First-principles data

rhombohedral Li₂Na₂OSe [R3m], using the Na₂Li₂OTe cell parameters by PBEsol -> electron effective mass 0.29 mₑ
InSb [I-4m2], on the lattice of GaSb by r2SCAN -> mean distance to the closest neighbouring atom 2.843 Å, mean In-site bond distance (CN = 6) 2.940 Å
tetragonal SnZrBa₂O₆ [P4/mmm], +2% strain applied along the [110] axis by rigid-ion Morse (force field) -> atomic volume 14.6 Å3/atom
orthorhombic ordered PtGe₀.₅Si₀.₅ [Pmc2₁] by MACE-MPA-0 (machine-learned potential) -> incompressibility 167 GPa
Cd2HgZnSe4 [Cm], -2% biaxial strain in the (001) plane by PET-OMat-S (machine-learned potential) -> strain energy per atom 4.367 meV/atom, mean in-plane normal stress in the tension-positive convention -1.246 GPa
beta-MnO₂ [P4₂/mnm], -1.5% (100) biaxial strain by PBEsol -> c-axis lattice parameter 2.804 Å, ρ 5.317 g/cm^3, mean distance to the closest neighbouring atom 1.867 Å, minimum first-shell distance around Mn 1.867 Å, d_max from Mn to its first coordination shell 1.885 Å, (100) out-of-plane strain 2.099 % [observed: unstrained MnO2 (pyrolusite, P42/mnm): a = 4.388, c = 2.865 Å (298 K, X-ray diffraction), density = 5 g/cm³]
NbZrCrN3 [I4mm], +0.5% biaxial strain in the (001) plane by PBE -> density of states N(E) averaged over approximately EF ± 0.4 eV 0.407 states/eV per atom, strain energy per atom 0.872 meV/atom, mean in-plane normal stress in the tension-positive convention 2.612 GPa
MnNi3 [Pm-3m], +1.6% biaxial strain in the (110) plane by LDA -> magnetic moment per atom 1.00 μ_B/atom [observed: unstrained MnNi3 (Cu3Au type, Pm-3m): saturation moment per atom = 1.1 μB (0 K, ordered)]